| Crystal | Symmetry | System | Functional | Result |
|---|---|---|---|---|
| YZn3Ru2 | Cmmm | - | DFT-PBEsol | volume 16.1 Å³/atom |
| triclinic AuIn2LuO6 | P-1, No. 2 | - | MACE-MPA-0 (machine-learned potential) | volume 13.0 Å³/atom |
| La2SbO2 | I4/mmm | - | SevenNet-l3i5 (machine-learned potential) | volume 23.2 Å³/atom |
| orthorhombic ordered Co2Si0.5Ge0.5 | Imma, No. 74 | with the lattice vectors of Pd4SiGe | DFT-PBEsol | mean distance to the nearest neighbour 2.492 Å; mean distance from the Co site to its first shell of neighbours 2.589 Å |
| rhombohedral ordered Cd0.4Hg0.2Zn0.4Se | R3m, No. 160 | - | DFT (r2SCAN) | formation energy -0.66 eV/atom |
| Hf3NbC2N2 | Pmm2 | - | DFT-PBEsol | resistivity at 300 K 16.7 μΩ cm |
| hexagonal CdPt3 | P-6m2, No. 187 | - | hybrid DFT (HSE06) | density of states within about 0.2 eV of the Fermi level 0.800 states/eV per atom; mean Fermi velocity 5.018 10⁵ m/s |
| orthorhombic HfNi4Si4Ta | Cmmm, No. 65 | 15 GPa | r2SCAN+rVV10 | volume 12.1 Å³/atom |